Q: What does HSE give for MgIn₂SnAs₄ [I4̄2m] (biaxial ε_∥ = +1.5%, (001) plane)?
A: The (001) out-of-plane strain is -1.684 %.

Q: What does r²SCAN give for Pb4SSe2Te [P4/mmm] (+0.5% biaxial strain in the (001) plane)?
A: The (001) out-of-plane strain is -0.083 %.

Task: estimate the HSE result for ordered In₀.₂₅Ga₀.₇₅P₀.₅Sb₀.₅ [P4̄m2] (biaxial ε_∥ = -1%, (001) plane).
Answer: (001) out-of-plane strain 0.901 %

Q: What does r²SCAN give for CaAuF₅ [P1̄] (biaxial ε_∥ = +0.5%, (001) plane)?
A: The (001) out-of-plane strain is -0.380 %.

Q: What does r²SCAN give for HfTiAu2 [P4mm] (-0.75% biaxial strain in the (001) plane)?
A: The (001) out-of-plane strain is 0.871 %.

Q: What does r²SCAN give for InGa2P2As [I-4m2] (+2.4% biaxial strain in the (001) plane)?
A: The (001) out-of-plane strain is -2.264 %.

Q: What does r²SCAN give for TaPd₂Ni [P4/mmm] (biaxial ε_∥ = -1.2%, (001) plane)?
A: The (001) out-of-plane strain is 1.282 %.

Q: What does GGA-PBEsol give for Mn₄Al₃Si [P4/mmm] (biaxial ε_∥ = +0.75%, (001) plane)?
A: The (001) out-of-plane strain is -1.198 %.

Task: estimate the r²SCAN result for primitive-mixed CuAu CZTS (biaxial ε_∥ = -3.6%, (001) plane).
Answer: (001) out-of-plane strain 4.431 %

Q: What does r²SCAN give for Mg₄GeSe₅ [I4/m] (biaxial ε_∥ = +0.5%, (001) plane)?
A: The (001) out-of-plane strain is -0.244 %.

Q: What does r²SCAN give for Mo2IrRh [P4/mmm] (+2.4% biaxial strain in the (001) plane)?
A: The (001) out-of-plane strain is -1.756 %.

Q: What does HSE give for AgCd₂GaTe₄ [I4̄2m] (biaxial ε_∥ = +1%, (001) plane)?
A: The (001) out-of-plane strain is -1.295 %.